Simulation summary

## hexagonal ZrW₃N₆ (P6₃/mcm), neutral N vacancy
r²SCAN results
change of the net moment by a vacancy: 0.00 μB

## hexagonal Mg₂CdAs₂ (P6₃mc), neutral Mg vacancy
r²SCAN results
change of the net moment by a vacancy: 0.00 μB

## Bi2SiO4 (Ccce), neutral Bi vacancy
r2SCAN+rVV10 results
change of the net moment by a vacancy: 0.00 μB

## monoclinic barium bismuthate (C2/m), neutral Bi vacancy
r²SCAN results
change of the net moment by a vacancy: 0.00 μB

## orthorhombic CaNd₂Os₃Si₉ (Fmm2), neutral Nd vacancy
r²SCAN results
remark: 4f moments left out
change of the net moment by a vacancy: 0.00 μB

## tetragonal Sc₂Cu₂Ag (I4/mmm), neutral Cu vacancy
r²SCAN results
change of the net moment by a vacancy: 0.00 μB

## tetragonal Mn₅FeCr₆N₁₂ (P4mm), neutral N vacancy
r²SCAN results
change of the net moment by a vacancy: 0.41 μB

## Li3BN2 (P42/mnm), neutral B vacancy
r²SCAN results
change of the net moment by a vacancy: 1 μB

## hexagonal Mo₃CrC₄ (P6̄m2), neutral C vacancy
r²SCAN results
change of the net moment by a vacancy: 1.36 μB

## tetragonal Ti₂₅Mo₅N₂₉ (P4/m), neutral N vacancy
r²SCAN results
change of the net moment by a vacancy: 0.00 μB

## hexagonal ScAlHf₂N₂ (P6₃/mmc), neutral N vacancy
r²SCAN results
change of the net moment by a vacancy: 0.00 μB

## monoclinic IrOsSbTeSeS (Pc), neutral Te vacancy
r2SCAN+rVV10 results
change of the net moment by a vacancy: 0.00 μB